DFT results

compound & symmetry & method & atomic volume [A^3/atom] \\
\hline
ScHf3Co4 & Pmmm & r2SCAN meta-GGA & 15.8 \\